DFT results

LDA gives HfVSiGe in Pmm2 a ΔHf of -0.35 eV per atom.
r²SCAN gives CdAs2 in I4122, no. 98 a ΔHf of -0.15 eV per atom. In the lab, it shows a formation enthalpy of -4.2 kcal/mol (298 K).
optB86b-vdW gives ordered Hf0.5Zr0.5N in C2/m, no. 12 (remark: doubtful: it includes the strain energy of another functional's geometry) a ΔHf of -1.99 eV per atom.
PET-OMAD-S (machine-learned potential) gives PdIr in P-6m2, no. 187 (3 + 3 superlattice) a ΔHf of 0.07 eV per atom.
TPSS predicts that PdPtGeSi in Pmc21 (1 + 1 superlattice) has a ΔHf of -0.51 eV per atom.
WC gives NbWAl10 in P321 (2 + 2 superlattice) (remark: doubtful: it includes the strain energy of another functional's geometry) a ΔHf of -0.19 eV per atom.
PET-OMat-S (machine-learned potential) predicts that Pb3CdSe2S2 in R3m (2 + 2 superlattice) has a ΔHf of -0.53 eV per atom.
optB86b-vdW predicts that half-Heusler MnCoSb in F-43m, no. 216 (remark: doubtful: it includes the strain energy of another functional's geometry) has a ΔHf of -0.06 eV per atom.
vdW-DF-cx gives TiCl4 in P2/c, no. 13 (remark: doubtful: it includes the strain energy of another functional's geometry) a ΔHf of -1.72 eV per atom.
rev-vdW-DF2 predicts that HfZrS2SeTe in Pm (2 + 2 superlattice) has a ΔHf of -1.40 eV per atom.
r²SCAN predicts that CsRbSnCl6 in F-43m, no. 216 (1 + 1 superlattice) (remark: doubtful: it includes the strain energy of another functional's geometry) has a ΔHf of -1.78 eV per atom.
r²SCAN predicts that ordered Na0.5Li0.5Ta0.5Nb0.5O3 in R3, no. 146 (1 + 1 superlattice) has a ΔHf of -2.87 eV per atom.